Calculated properties

| formula | symmetry | system | functional | remark | electron affinity [eV] | observed |
|---|---|---|---|---|---|---|
| monoclinic ordered Ge₀.₂Si₀.₈(001) surface | C2/m | 8.3 Å film, hydrogen-capped | PBEsol | - | 3.54 | - |
| CdHgSTe | R3m | (11-20) surface, 8.7 Å film | PBEsol | - | 4.45 | - |
| rhombohedral LiSbO₃(112̄0) surface | R3̄ | 5.2 Å film | PBEsol | - | 5.04 | - |
| cubic AlN(110) surface | F4̄3m | 9.2 Å film | PBE+D3(BJ) | - | 2.77 | AlN (P63mc): electron affinity = 1.9 eV |
| monoclinic AlB₃N₂P₂ | Cm | atomically thin sheet, 2 layers | HSE06@PBE | doubtful | 3.40 | - |
| hexagonal delafossite CuScO₂(112̄0) surface | - | 6.4 Å film | PBE | - | 2.13 | - |
| 10H-PbI₂ | - | atomically thin sheet, 3 layers | r2SCAN+rVV10 | - | 3.82 | - |
| monoclinic ordered Hf₀.₅Ti₀.₅O₂(010) surface | P2₁/m | 3.8 Å film | PBE | - | 3.42 | - |